Simulation summary

| crystal | space group | method | result |
|---|---|---|---|
| Cs2HgS2 | C2/m | mTASK | average electron effective mass 0.82 m₀ |
| TaPt6Ga | P4/mmm | DFT-PBEsol | near-Fermi-level density of states (DOS, window half-width ≈ 0.2 eV) 0.211 states/eV per atom; G_VRH 99.57 GPa; Hill-averaged Young's modulus 265.1 GPa; stiffness matrix element C11 370.0 GPa; stiffness matrix element C12 212.8 GPa; stiffness matrix element C13 207.8 GPa |